1. the reaction Rh(CH2CHCH2)(CH2CHCH)* → Rh(CH2CHCH2)* + CH2CHCH* on Rh(211): rev-vdW-DF2 (remark: the saddle has no imaginary mode on a rigid slab) Rh-C bond length in the transition state (breaking bond) 2.85 Å, net atomic Bader charges summed over the adsorbate in the transition state -0.36 e, ΔZPE‡ (forward) 0.03 eV